Simulation summary

Formula & Space group & Functional & Remark & Formation energy per atom [eV per atom] & measured \\
\hline
ScTaO4 & Cmc21 & revTPSS & doubtful: it includes the strain energy of another functional's geometry & -3.03 & - \\
CdZnSi$_2$O$_6$ & R3 & PBEsol & - & -2.12 & - \\
SrCaPt$_{10}$ & P6/mmm & AM05 & doubtful: it includes the strain energy of another functional's geometry & -0.46 & - \\
SrCo2Si2O7 & Pmn21 & PBE+U & - & -2.65 & - \\
MgHfSi$_2$O$_7$ & C2 & PBE & - & -2.97 & - \\
Zn$_8$S$_2$Se$_3$Te$_3$ & Pm & PET-MAD-S 1.6 (machine-learned potential) & - & -0.76 & - \\
CdSnO$_3$ & C2/m & MACE-MPA-0+D3(BJ) (machine-learned potential) & - & -1.57 & - \\
HfTaNb2N4 & C2/m & PET-OMat-S (machine-learned potential) & - & -1.19 & - \\
Sr$_2$TiHfO$_6$ & I4/m & PBEsol & - & -3.38 & - \\
BeCl$_2$ & Fm$\bar{3}$m & rev-vdW-DF2 & - & -0.55 & BeCl2 (phase not stated): formation enthalpy = -490.4 kJ/mol (298.15 K) \\
LiAlTi$_2$O$_6$ & Pmm2 & SevenNet-l3i5 (machine-learned potential) & - & -2.72 & - \\
Li$_8$TiO$_6$ & P6$_3$cm & MACE-MPA-0+D3(BJ) (machine-learned potential) & - & -2.36 & - \\
NiCu & I4$_1$/amd & PBE & - & 0.03 & - \\
CdPb$_2$Te$_3$ & P$\bar{3}$m1 & SevenNet-l3i5 (machine-learned potential) & - & -0.38 & - \\
KCaWNbO6 & F-43m & PBE & - & -2.47 & - \\
Mg$_2$ZnS$_3$ & P3m1 & MS2 & doubtful: it includes the strain energy of another functional's geometry & -1.32 & - \\
CdZn$_5$O$_6$ & Cm & SCAN & doubtful: it includes the strain energy of another functional's geometry & -1.54 & - \\
Ir2GeSi & P4/mmm & PET-OMat-S (machine-learned potential) & - & -0.26 & - \\
B2 CoFe & Pm-3m & LDA & - & 0.02 & - \\
HfTiTaNbN$_4$ & P2/m & PET-OMat-S (machine-learned potential) & - & -1.37 & - \\
W$_3$Zr$_4$MoSi$_8$ & Pm & MACE-MPA-0 (machine-learned potential) & - & -0.45 & - \\
Mo$_2$SSe$_3$ & P3m1 & optB88-vdW & - & -0.74 & - \\
Ti$_2$MoPtSi$_4$ & Pm & PBEsol & - & -0.51 & - \\
Hf2TiSe6 & P-3m1 & optB88-vdW & - & -1.32 & - \\